Crystal & System & Method & Remark & Result \\
\hline
loss of one H atom from adsorbed N(CH$_{3}$)$_{2}$ to the Al/Rh-terminated RhAl(110) surface, leaving CH$_{3}$NCH$_{2}$* and H* & - & r2SCAN+rVV10//rev-vdW-DF2 & the same calculation in rev-vdW-DF2 missed its lab check & reaction barrier measured from the adsorbed reactant 0.58 eV \\
CH$_{3}$NH* → CH$_{3}$N* + H* on Mo(321) & - & RPBE//rev-vdW-DF2 & - & reaction barrier measured from the adsorbed reactant 1.17 eV \\
the reaction NH3* → NH2* + H* on Ru/Si-terminated CsCl-type RuSi(110) & - & optB88-vdW//rev-vdW-DF2 & the same calculation in rev-vdW-DF2 missed its lab check & reaction barrier measured from the adsorbed reactant 1.37 eV; transition-state energy referenced to the vapor-phase reactant 0.41 eV \\
reaction RhCp(CO)2* → Rh(cyclo[CCHCHCHCH])(CO)2* + H* on Rh(111) precovered with 10.2 O per nm² & cell cross-section 1.57 nm^2 & RPBE//rev-vdW-DF2 & the reactant is unbound in this method, so this means little & reaction barrier measured from the adsorbed reactant 2.01 eV \\
SiCl$_{3}$OCH$_{3}$_ads → SiCl$_{2}$OCH$_{3}$_ads + Cl_ads on silicon-terminated NbSi$_{2}$(10$\bar{1}$2) & - & RPBE//rev-vdW-DF2 & DFT didn't follow the whole path; the reactant is unbound in this method, so this means little & reaction barrier measured from the adsorbed reactant 0.89 eV \\
the reaction Ti(CH3CH(CH3)O)4(NH3)* → Ti(CH3CH(CH3)OH)(CH3CH(CH3)O)3(NH2)* on N/Ti-terminated TiN(100) & - & rev-vdW-DF2 & this method missed its lab check; only an estimate, as no saddle converged & reaction barrier measured from the adsorbed reactant 1.34 eV \\
dissociation of adsorbed CH$_{2}$NH$_{2}$ into adsorbed CH$_{2}$ and NH$_{2}$ on the Si-terminated C54 TiSi$_{2}$(111) surface & - & rev-vdW-DF2 & this method missed its lab check & reaction barrier measured from the adsorbed reactant 1.18 eV \\
surface reaction CH$_{2}$C(CH)NC(CH$_{3}$)NC(CH$_{2}$)CH$_{2}$(a) → CH$_{2}$C(CH$_{2}$)NC(CH$_{3}$)NCCH$_{2}$(a) + CH(a) over Ni-terminated Ni$_{2}$Si(100) (δ phase, axes b < a < c) & - & optB88-vdW//rev-vdW-DF2 & the same calculation in rev-vdW-DF2 missed its lab check & reaction barrier measured from the adsorbed reactant 1.44 eV \\
transformation of surface-bound MoO$_{2}$(NH$_{2}$)Br into surface-bound MoO$_{2}$(HBr)(NH) on the Mo/N-terminated (001) facet of β-phase Mo$_{2}$N & - & rev-vdW-DF2 & this method missed its lab check; the program warned about an electronic state; only an estimate, as no saddle converged; the top lies below the separated reactants or products & reaction barrier measured from the adsorbed reactant 2.71 eV \\
CCCHCHO* → CHCHCC* + O* on Cu(111) & - & rev-vdW-DF2 & this method missed its lab check & reaction barrier measured from the adsorbed reactant 1.76 eV \\
the reaction RuCl2(CO)2* → RuCl2(CO)* + CO* on Ru(0001) precovered with 5.9 N per nm² & 1.02 nm² cell & optB88-vdW//rev-vdW-DF2 & the same calculation in rev-vdW-DF2 missed its lab check on clean surfaces' barriers; the barrier may be too high, as the path starts above the reactants' lowest state; the saddle has no imaginary mode on a rigid slab & reaction barrier measured from the adsorbed reactant 1.21 eV; change in transition-state energy from the clean surface, with both energies relative to the gas 2.21 eV \\
decomposition of adsorbed CCCHCC to adsorbed CHCC and adsorbed C2 on Al-terminated θ-CuAl$_{2}$(001) & - & rev-vdW-DF2 & this method missed its lab check & reaction barrier measured from the adsorbed reactant 0.74 eV \\
the reaction (Cp)* → cyclo[CCHCHCHCH]* + H* on Ni/Si-terminated NiSi(111) & - & rev-vdW-DF2 & this method missed its lab check & reaction barrier measured from the adsorbed reactant 1.64 eV \\
surface reaction cyclo[C(CH)CCHCHCH](ads) → cyclo[C(C)CCHCHCH](ads) + H(ads) on Al$_{3}$Sc(111) with mixed Al/Sc termination & - & rev-vdW-DF2 & this method missed its lab check & reaction barrier measured from the adsorbed reactant 1.31 eV \\
CH$_{3}$CH$_{2}$CH$_{2}$CH$_{3}$_ads → CH$_{3}$CH$_{2}$CH$_{2}$CH$_{2}$_ads + H_ads on silicon-terminated Mo$_{3}$Si(110) & - & rev-vdW-DF2 & this method missed its lab check; the barrier may be too low, as DFT didn't follow the whole path & reaction barrier measured from the adsorbed reactant 1.10 eV; transition-state energy referenced to the vapor-phase reactant 0.68 eV \\
reaction CHNH* → CH* + NH* on Si-terminated MnP-type RhSi(011) (axes b < a < c) & - & rev-vdW-DF2 & this method missed its lab check & reaction barrier measured from the adsorbed reactant 1.82 eV \\